Computed values

According to PET-OMat-S (machine-learned potential), an Ag-on-Hg substitution in tetragonal mercury chromium selenide (I41/amd) (1/4 substitution) has a substitution energy of 0.0 eV.

According to DFT (r2SCAN), a Pb-on-Sc substitution (site 2 of 5) in rhombohedral YSc5InN7 (R3m) (1/15 substitution) has a substitution energy of 7.4 eV.